Calculated properties

When tetragonal Ir4Pt (space group I4/m, #87) is calculated with MS-PBEl, the electronic density of states near the Fermi level (within about 0.4 eV) is 1.000 states/eV per atom.
We ran HSE06 on Ca2VNi2 (space group C2/m) and found that its electronic density of states near the Fermi level (within about 0.4 eV) is 0.377 states/eV per atom and its highest spin magnetic moment among all atomic sites is 2.463 μB.